First-principles data

At the PBEsol ΔSCF on r²SCAN+rVV10 geometries level, a surface O atom (bonded to 2 H and Hf; donating an H bond to O; 0.2 Å below the adsorbate-free surface's top heavy atom) beside intact adsorbed HfCl4 on hydroxyl-covered m-HfO2(-111) with terminal OH at 2.3/nm², bridging OH at 2.3/nm² and H2O at 2.3/nm² (adsorption density 0.76 nm⁻²) (remark: its lab check passed, but had no case like this; a bond of the surface opens) shows a core-level O 1s binding energy (from the vacuum level of the adsorbate-free surface, calibrated to one measured line) of 538.63 eV and a core-level O 1s binding-energy shift (relative to the substrate's own line) of 3.74 eV.